| Crystal | System | Theory | Remark | Bader charge on Y at the site of attack [e] | Partial charge (Bader) on the leaving O [e] | Bader charge of the nitrogen from the molecule [e] | Bader charge of the transferred hydrogen [e] |
|---|---|---|---|---|---|---|---|
| amorphous Y2Si2O7 | reaction Y-O + NH3 → Y-NH2 + H-O of one molecule with one Y-O bond, at one 2.26 Å bond picked for a low transition state and for a low product, with the attacked Y bonded to 8 O, and the leaving O to 1 Si and 2 Y at angles of 98° and 141° to the bond, in the product | r2SCAN+rVV10 | a learned potential made the glass; other bonds change too; the attacked bond doesn't fully break | 2.29 | -1.52 | -1.52 | 0.69 |